Formula; Space group; System; Method; Remark; Result
Cd3SeTe2; P-6m2, hexagonal; -; PET-OMat-S (machine-learned potential); -; average volume per atom 27 Å3/atom
ordered Ba0.5Sr0.5NbO3; P4/mmm, tetragonal; at 20 GPa; DFT (r2SCAN); -; average volume per atom 12 Å3/atom
rocksalt LaN; -; +1.5% shear strain between [110] and [001]; DFT (LDA); -; calculated bandgap 0.0 eV
PbCl2-type ThS2; -; -; SevenNet-0 (machine-learned potential); -; lowest ω_opt(Γ) (< 0 if imaginary) 32.96 cm⁻¹
ordered Hg0.5Zn0.5Te; P63mc, hexagonal; -; Stillinger-Weber (force field); -; average volume per atom 31 Å3/atom
ordered InP0.5As0.5; P-4m2, tetragonal; -; DFT (LDA); -; compression modulus 62 GPa
ordered WSe1.25Te0.75; P3m1, trigonal; -; PBE+D3(BJ); -; "cell length a 3.359 Å; lattice constant c 26.32 Å; calculated density 9.768 g/cm3; avg. NN distance r_NN 2.602 Å"
ordered Ge0.5Si0.5O2; P-421m, tetragonal; at 2.5 GPa; DFT-PBEsol; -; average volume per atom 9 Å3/atom
PbGe5; I-4m2, tetragonal; -; PET-MAD-S 1.6 (machine-learned potential); -; lowest ω_opt(Γ) (< 0 if imaginary) 44.84 cm⁻¹
Ti2N2O; Cmc21, orthorhombic; -; DFT-PBEsol; -; average electron effective mass 0.91 m₀
LaIrGe3; I4mm, tetragonal; -1% biaxial strain in the (001) plane; DFT (r2SCAN); -; "N(E) within ~0.2 eV of E_F 0.274 states/eV per atom; strain energy per atom 2.833 meV per atom; avg. in-plane stress (+ = tension) -2.145 GPa"
CSiO4; I41md, tetragonal; +1.2% uniaxial strain along [110]; DFT (r2SCAN); -; average electron effective mass 0.48 m₀
HfMoSi; Pnma, orthorhombic; -; AM05; -; formation energy -0.8 eV/atom
ordered CdS0.8Te0.2; R3m, rhombohedral; -; DFT-PBEsol; -; "cell length a 4.212 Å; lattice constant c 51.84 Å; calculated density 5.116 g/cm3; avg. NN distance r_NN 2.550 Å"
ordered WS0.5Se1.5; Pmn21, orthorhombic; +1.8% shear strain between [100] and [010]; GFN1-xTB (tight binding); -; "strain energy per atom 0.303 meV per atom; tangential stress 0.290 GPa"
MnPdTi2O6; R3, rhombohedral; -; DFT-PBEsol; doubtful; total magnetic moment per atom 0.3 μB per atom
YScGa2N4; R-3m, rhombohedral; -; DFT-PBE; -; reciprocal of the direction-averaged inverse hole effective mass 0.483 m₀
PbHgS2; R3m, rhombohedral; -; rev-vdW-DF2; -; average volume per atom 31 Å3/atom
Nb2O5; P2/m, monoclinic; -; DFT-PBE; -; energy difference ΔE with respect to the I4/mmm phase -91.73 meV per atom
ordered Hf0.2Ti0.8N; I4/m, tetragonal; +1% uniaxial strain along [001]; DFT-PBE; -; average volume per atom 10 Å3/atom
Ga3Al5N8; P3m1; P3m1 order with 38% unlike pairs; DFT-PBEsol; -; "calculated density 4.381 g/cm3; avg. NN distance r_NN 1.905 Å; cell length a 3.138 Å; lattice constant c 20.27 Å"
WTi3Te8; Imm2; -; rev-vdW-DF2; -; "calculated density 6.990 g/cm3; avg. NN distance r_NN 2.766 Å; cell length a 3.665 Å; unit-cell parameter b 27.35 Å; lattice constant c 6.390 Å; avg. NN distance at the Ti site (6 neighbors) 2.781 Å"
Li2InGaO4; C2/m; -; DFT (r2SCAN); -; avg. NN distance at the Li site (2 neighbors) 2.076 Å
Sn2Si3; R3m; on the lattice of Ge2Si3; DFT-PBE; -; N(E) within ~0.2 eV of E_F 0.137 states/eV per atom